vdW-DF2 predicts that La3Au3As2PH3 (R3, #146) has a formation energy of -0.7 eV per atom.
LDA predicts that InVSe2 (P-6m2) has a calculated band gap of 0.0 eV.
PET-OMAD-S (machine-learned potential) gives Hf2TiCu4Si4 (Immm) a bulk modulus of 143 GPa.
LDA gives a neutral Te-on-W antisite in Ti2WMoTe8 (P-6m2) (48-atom cell) a density of states within about 0.4 eV of the Fermi level of 0.523 states/eV per atom.
EAM (force field) predicts that TiCuAl2 (R-3m, #166) has a volume of 16 Å³ per atom.
r²SCAN gives TaNbC2 (1 0 0) (P4/nmm, #129) (7.9-Å-thick slab) a surface energy of 3.4 J/m².
rev-vdW-DF2 gives AlBiS2 (11-20) (R-3m, #166) (7.0-Å-thick slab) an electron affinity of 4.4 eV.
GGA-PBEsol predicts that Ag2PdO2 (0 1 0) (Immm, #71) (9.0-Å-thick slab) has a work function of 5.3 eV.